DFT results

Calculations on monoclinic Cu2ZrSe3 [C2/m] with PET-OMat-S (machine-learned potential) yield a ΔEf of -0.76 eV atom⁻¹.
Calculations on Al4InP3Se3 [Pmm2] with SCAN+rVV10 yield a ΔEf of -0.76 eV atom⁻¹.
Calculations on Ba4InGa5Si2 [Imm2] with HSE06 yield a ΔEf of -0.48 eV atom⁻¹.
Calculations on monoclinic Mo3S2Se3Te [Cm] with r2SCAN+D3(BJ) yield a ΔEf of -0.76 eV atom⁻¹.
With PBEsol, we obtain for In2Pd3Zn [P4/mmm] a ΔEf of -0.53 eV atom⁻¹.
Calculations on NiAl2S4 [C2/m] with rVV10 yield a ΔEf of -0.96 eV atom⁻¹.
With BEEF-vdW, we obtain for monoclinic HfSn2PtS8 [C2/m] a ΔEf of -0.68 eV atom⁻¹.
Calculations on tetragonal YNbGa [P4/nmm] with rev-vdW-DF2 yield a ΔEf of -0.43 eV atom⁻¹.